First-principles data

When GaAl3In2As4P2 (Cm) is calculated with GW (G0W0 from r²SCAN), the calculated band gap is 1.55 eV.
When ZnZrMg (P4/nmm) is calculated with BLYP, the calculated band gap is 0.00 eV.
When CrAuSe2 (R3m) is calculated with HSE12s, the calculated band gap is 0.68 eV.
When PbSi5 (C2/m) is calculated with PBEsol, the calculated band gap is 0.00 eV.